Computed values

PBEsol run on RuCo4Ni2 [Cm] finished: magnetic moment = 1.03 μB per atom
PBE+U run on GdCo4As2 [P42/mnm] finished: magnetic moment = 0.63 μB per atom
PBEsol run on LaRu2FeO6 [R3] finished: magnetic moment = 0.30 μB per atom
r2SCAN run on HgFeBO4 [Ccc2] finished: magnetic moment = 0.00 μB per atom
PBE+U run on NaMnS2O8 [P321] finished: magnetic moment = 0.33 μB per atom
WC run on CoCu [Imma] finished: magnetic moment = 0.81 μB per atom
PBE run on MoCr3O8 [Cmmm], at 6 GPa finished: magnetic moment = 0.67 μB per atom
PBEsol run on Co2AgPd [P2/m], (100)-layered antiferromagnetic order finished: magnetic moment = 0.00 μB per atom
PBEsol run on EuCaTi2O6 [P4/mmm], cell parameters taken from EuSrTi2O6 finished: magnetic moment = 0.68 μB per atom
PBE run on MnFeTi4O8 [F-43m], -1% biaxial strain in the (001) plane finished: magnetic moment = 0.43 μB per atom
PBEsol run on Rh2Ni [P-3m1] finished: magnetic moment = 0.18 μB per atom
r2SCAN run on Nb2TiVS8 [Cm], (001) in-plane biaxial strain of +3% finished: magnetic moment = 0.19 μB per atom
PBEsol run on Sr2FeO3Cl [P4/nmm], -3% uniaxial strain along [110] finished: magnetic moment = 0.60 μB per atom
r2SCAN run on Mn3FeSi2O8 [P2_1] finished: magnetic moment = 0.07 μB per atom
revTPSS run on B2 CoTi [Pm-3m] (remark: doubtful) finished: magnetic moment = 0.44 μB per atom
PBE run on Ti2CoCu [P4/mmm] finished: magnetic moment = 0.11 μB per atom
PBE run on B2 ErZn [Pm-3m], uniaxial [110] strain of -2% finished: magnetic moment = 1.19 μB per atom
r2SCAN run on Na2Li3CrF8 [R-3m] finished: magnetic moment = 0.21 μB per atom
r2SCAN+rVV10 run on 1T-CrSe2 finished: magnetic moment = 0.77 μB per atom
PBEsol run on cubic Sr2NiMoO6, [001]–[110] shear strain: +1.5% (remark: doubtful) finished: magnetic moment = 0.20 μB per atom
LDA run on MnFe2Ni5 [C222], +2% biaxial strain in the (001) plane finished: magnetic moment = 1.41 μB per atom
r2SCAN+rVV10 run on ScBiFe2O6 [R3], spins ferromagnetic finished: magnetic moment = 1.00 μB per atom
PBEsol+U run on NiO [R-3m], +2% uniaxial strain along [11-20] finished: magnetic moment = 0.00 μB per atom
PBE run on Co2PtNi [Cmmm] finished: magnetic moment = 1.10 μB per atom